Calculated properties

Within r2SCAN+rVV10, the etch step (*Si)2(*SiH)SiF + HCl(g) → (*Si)(*SiH)SiClF + *SiH (HCl breaking the Si-Si back bond) on dimer-reconstructed Si(100)-(2×1) surface with each dimer atom capped by one H (periodic surface cell, 1.18 nm² in area) is found to have a ZPE correction to the activation energy from the adsorbed state of -0.07 eV, a ZPVE correction to the saddle-point energy relative to isolated reactants of -0.03 eV, a ZPE contribution to the adsorption energy of the unreacted adsorbed state of 0.05 eV and a zero-point energy correction to the reaction energy, from separated reactants to product of 0.06 eV.
The etch step (*O)2SiF2 + HF(g) + HF(g) → (*O)SiF3 + *OH + HF(g) (HF breaking the Si-O back bond, with a second HF as the proton's relay) on amorphous SiO2 with an OH coverage of 4.1 nm⁻² (starting geometry around one Si atom: Si-F bonds of 1.58 and 1.58 Å, Si-O bonds of 1.59 and 1.61 Å, in a cell of 1.45 nm²) was studied in r2SCAN+rVV10 (remark: one patch of a glass that a learned potential made; one site of one small amorphous model; the reference surface relaxed to a lower form; the surface is metastable, as it has a lower form), where its ZPE correction to the activation energy from the adsorbed state equals -0.10 eV, its ZPVE correction to the saddle-point energy relative to isolated reactants equals 0.06 eV, its zero-point energy correction to the co-adsorption energy of the reactant pair before reaction equals 0.16 eV and its ΔZPE of reaction (separated reactants → separated products) equals 0.08 eV.
Within r2SCAN+rVV10, the etch step (*Si)2GeCl2 + HCl(g) → (*Si)GeCl3 + *SiH (HCl breaking the Ge-Si back bond; once the site has reacted with 1 Cl2) on Si0.5Ge0.5(100)-(2×1) with its dimer atoms each bearing one Cl (starting geometry around one Ge atom: Ge-Cl bonds of 2.14 and 2.24 Å, Ge-Si bonds of 2.37 and 2.46 Å, in a cell of 1.22 nm²) (remark: includes the strain of a crowded layer; one random arrangement of the alloy) is found to have a ZPE correction to the activation energy from the adsorbed state of -0.03 eV, a ZPVE correction to the saddle-point energy relative to isolated reactants of 0.00 eV, a ZPE contribution to the adsorption energy of the unreacted adsorbed state of 0.03 eV and a zero-point energy correction to the reaction energy, from separated reactants to product of 0.07 eV.
Within r2SCAN+rVV10, the reaction GeH4(g) → GeH3* + H* (dissociative adsorption) at the two atoms of one dimer (bare Si and bare Si) on clean Si(001)-2x1, one As in the nearest non-bonded like site of the top layer (slab model with a 2.36 nm² lateral cell) is found to have a ZPE correction to the activation barrier, relative to the adsorbed state of -0.02 eV, a ΔE_ZPE of the TS with respect to the separated reactants of 0.00 eV, a change in the pre-reaction adsorption energy on including ZPE of 0.03 eV and a zero-point energy correction to the reaction energy from the separated reactants to the product of 0.05 eV.
The reaction O-H* + SiMe3(NMe2) → O-SiMe3* + HNMe2 (first ligand exchange) on monoclinic HfO2(-111) ALD starting surface with 2.3 terminal hydroxyls and 2.3 bridging hydroxyls (OH) per nm² (slab model with a 1.31 nm² lateral cell) was studied in r2SCAN+rVV10 (remark: other bonds change too), where its ZPE correction to the activation barrier, relative to the adsorbed state equals 0.03 eV, its ΔE_ZPE of the TS with respect to the separated reactants equals 0.03 eV and its ΔZPE of reaction (separated reactants → separated products) equals 0.04 eV.
The reaction C2H5* → H* + C2H4(g) (β-hydride elimination; the group's β H atom goes to a surface As atom that is bonded to its site) at two bonded surface atoms (Ga-C2H5 and bare As) on otherwise clean GaAs(110) surface (slab model with a 1.35 nm² lateral cell) was studied in r2SCAN+rVV10, where its ZPE correction to the barrier equals -0.19 eV and its ZPE correction to the reaction energy, with separated products as the final state equals -0.17 eV.
Within r2SCAN+rVV10, the reaction SiH2(g) + H* → SiH3* (insertion in a surface bond) at a surface Si atom on H-covered 4H-SiC(11-20) (slab model with a 1.07 nm² lateral cell) is found to have a ZPE correction to the activation barrier, relative to the adsorbed state of -0.02 eV.
The etch step HCl(g) → Cl (on 1 Ti) + H (on 1 Si and 1 Ti) (HCl breaking its H-Cl bond) on bare C54-TiSi2(001) (periodic surface cell, 1.57 nm² in area) was studied in r2SCAN+rVV10 (remark: the surface is metastable, as it has a lower form), where its ZPE correction to the activation energy from the adsorbed state equals -0.03 eV, its ZPVE correction to the saddle-point energy relative to isolated reactants equals 0.01 eV, its ZPE contribution to the adsorption energy of the unreacted adsorbed state equals 0.03 eV and its zero-point energy correction to the reaction energy, from separated reactants to product equals 0.03 eV.
Within r2SCAN+rVV10, the ligand transfer F* + NbCl5 → Cl* + NbFCl4, which hands Cl to a top Zn atom (originally bonded to 4 F and 1 O) on fluorinated w-ZnO(10-10) (11.9 F/nm²) (periodic surface cell, 1.34 nm² in area) (remark: a ligand has nearly transferred in the adsorbed state; the surface is metastable, as it has a lower form) is found to have a ZPE correction to the activation energy from the adsorbed state of -0.01 eV and a ZPE contribution to the adsorption energy of the unreacted adsorbed state of 0.03 eV.
The reaction Be (adatom) + In (top layer) → Be (top layer) + In (adatom) (an adatom's exchange into the top layer) on unpassivated clean InN(11-20) surface (slab model with a 1.40 nm² lateral cell) was studied in r2SCAN+rVV10, where its ZPE correction to the barrier equals -0.01 eV and its difference in zero-point energy between products and reactants (products minus reactants) equals 0.02 eV.
The etch step *MoF4 + *F → MoF5(g) (the Mo is an adatom, and takes F from the terrace) on Mo(110) with 0.9 F/nm² on the terrace (periodic surface cell, 1.12 nm² in area) was studied in r2SCAN+rVV10, where its ΔZPE of the barrier equals 0.00 eV.
The etch step *GaCl2 + *N + HF(g) + H2O(g) → *GaCl2-F + *N-H + H2O(g) (HF splitting its H-F bond over GaCl2 and N, with H2O as the proton's relay) on GaN(0001), with three Cl for every four top Ga atoms (periodic surface cell, 1.05 nm² in area) was studied in r2SCAN+rVV10 (remark: other bonds change too; the polar slab has an unscreened field; the saddle covers only a later part of the step), where its ZPE correction to the activation energy from the adsorbed state equals -0.11 eV and its ZPVE correction to the saddle-point energy relative to isolated reactants equals 0.06 eV.
The etch step *PtCl + *Cl → PtCl2(g) (the Pt is an adatom, and takes Cl from the terrace) on Pt(111) with 0.9 Cl/nm² on the terrace (periodic surface cell, 1.07 nm² in area) was studied in r2SCAN+rVV10 (remark: its electronic state is in doubt; the saddle may be that of another motion), where its ΔZPE of the barrier equals -0.01 eV.
The reaction Cl* + H* → HCl(g) (recombinative desorption) with one atom from each of two neighbouring top atoms that aren't dimerised (GeH-Cl and SnH-H) on Ge(001)-(2×1) with all other surface sites capped by H (slab model with a 2.56 nm² lateral cell) was studied in r2SCAN+rVV10, where its ZPE correction to the barrier equals -0.07 eV and its ZPE correction to the reaction energy, with separated products as the final state equals -0.03 eV.
The etch step *Al + *OH + HF(g) + NH3(g) → *Al-F + H2O(g) + NH3(g) (HF turning OH into H2O, with NH3 as the proton's relay) on slab of AlN(0001) with H2O on one quarter of the topmost Al atoms and OH on all the others (simulation box with 1.00 nm² in-plane area) was studied in r2SCAN+rVV10 (remark: other bonds change too; the polar slab has an unscreened field; the saddle covers only a later part of the step; the surface is metastable, as it has a lower form), where its zero-point correction to the activation barrier (from the start of the path) equals -0.06 eV and its ΔE_ZPE of the transition state vs. separated reactants equals 0.19 eV.
Within r2SCAN+rVV10, the etch step (*N)2(*NH)SiF + H2O(g) + H2O(g) → (*N)2SiF(OH)···*NH2 + H2O(g) (H2O adding across the Si-N back bond (to *NH), with a second H2O as the proton's relay) on β-Si3N4(0001) surface with 6.0 NH2 and 6.0 NH groups per nm² (periodic surface cell, 1.50 nm² in area) is found to have a ZPE correction to the activation energy from the adsorbed state of -0.02 eV, a ZPVE correction to the saddle-point energy relative to isolated reactants of 0.17 eV, a zero-point energy correction to the co-adsorption energy of the reactant pair before reaction of 0.19 eV and a ΔZPE of reaction (separated reactants → separated products) of 0.16 eV.
The reaction In(CH3)3(g) + NH2* → NH(In(CH3)2)* + CH4(g) (exchange with a surface group; the two bonds swap partners) at a surface In atom on H-precovered InN(0001), reaction site excepted (θ(H) = 3/4, H adsorbed on a neighbouring In atom, in-plane cell area 1.30 nm²) was studied in r2SCAN+rVV10 (remark: the surface rearranged as it relaxed), where its ZPE correction to the activation barrier, relative to the adsorbed state equals -0.11 eV, its ΔE_ZPE of the TS with respect to the separated reactants equals -0.08 eV, its change in the pre-reaction adsorption energy on including ZPE equals 0.04 eV and its ΔZPE of reaction (separated reactants → separated products) equals 0.00 eV.
Within r2SCAN+rVV10, the reaction Ru(dmbd)(CO)3 → Ru(dmbd)(CO)2* + CO (neutral ligand's displacement; dmbd = 2,3-dimethylbutadiene) on hydroxylated (0001) surface of α-Al2O3 with a bridging OH density of 15.3 nm⁻² (slab model with a 1.37 nm² lateral cell) is found to have a ZPE correction to the activation barrier, relative to the adsorbed state of -0.06 eV, a ΔE_ZPE of the TS with respect to the separated reactants of -0.06 eV, a change in the pre-reaction adsorption energy on including ZPE of 0.00 eV and a ΔZPE of reaction (separated reactants → separated products) of -0.09 eV.